DFT results

We ran r2SCAN on Mn10O9 (P-4) and found that its volumetric mass density is 4.75 g/cm3, its decomposition energy (negative if stable) is 10 meV atom⁻¹ and its energy of cohesion is 4.84 eV/atom.
We ran r2SCAN+rVV10 on KGe2I5 (I4/mcm) and found that its volume is 36.5 Å^3/atom.
We ran r2SCAN on GdNOYb (R3m) (remark: the magnetic order is undecided) and found that its maximum local magnetic moment is 6.91 Bohr magnetons, its magnetisation μ_0M is 1.39 T, its unsigned degree of spin polarisation at E_F is 85 % and its energy change from FM to the most stable non-FM ordering is 2 meV per magnetic atom.
We ran HSE06 on InO3Ti (P-31m) and found that its net magnetization is 0.00 μ_B/atom.
When FeNaO6Pt2 (P21/m) is calculated with r2SCAN+U, the volumetric mass density is 8.22 g/cm3 and the decomposition energy (negative if stable) is 63 meV atom⁻¹.
When lithium monoboride (LiB) (P63/mmc) is calculated with r2SCAN+rVV10, the volume is 10.8 Å^3/atom.
When LiTlY (P-62m) is calculated with r2SCAN, the computed band gap is 0.00 eV.
When CaN3ScZr (P3m1) is calculated with r2SCAN, the volume is 12.7 Å^3/atom.
We ran r2SCAN+U+rVV10 on manganese diiodide (MnI2) (Pnma) and found that its ΔH_f is -0.82 eV/atom. Experiment gives MnI2 (P-3m1) a formation enthalpy of -243 kJ/mol (298 K).
When IrSSi (Pc) is calculated with HSE06, the computed minimum direct band gap is 1.82 eV.
We ran r2SCAN on F6PdTl (P42/m) and found that its maximum local magnetic moment is 0.62 Bohr magnetons, its magnetisation μ_0M is 0.00 T and its energy change from FM to the most stable non-FM ordering is -8 meV per magnetic atom.
We ran r2SCAN on CrEuO2 (P4/mmm) and found that its ΔH_f is -2.59 eV/atom.
We ran r2SCAN+U on Cl12Cr5Cs9O12 (I4/m) (remark: the magnetic order is undecided) and found that its maximum local magnetic moment is 2.77 Bohr magnetons, its magnetisation μ_0M is 0.03 T and its energy change from FM to the most stable non-FM ordering is 0.0 meV per magnetic atom.
When BLi2NiRh (Cm) is calculated with r2SCAN, the volumetric mass density is 4.83 g/cm3, the decomposition energy (negative if stable) is 59 meV atom⁻¹, the energy of cohesion is 4.16 eV/atom and the D(E_F) is 0.37 per eV per atom.
We ran r2SCAN on Zr5Sn3Ge (P63/mcm) and found that its net magnetization is 0.00 μ_B/atom.
When I3SrTl (Pnma) is calculated with HSE06, the computed minimum direct band gap is 3.57 eV.